Simulation summary

Task: estimate the rev-vdW-DF2 result for adsorbed H<sub>2</sub> on a molybdenum (110) surface already covered with 2.3 ethylbenzene molecules per square nanometer (1.75 nm² cell, PhEt: ethylbenzene) (remark: it may split as it lands).
Answer: shortest bond from adsorbate H to surface Mo 1.88 Å and H-H bond length within the adsorbate 0.90 Å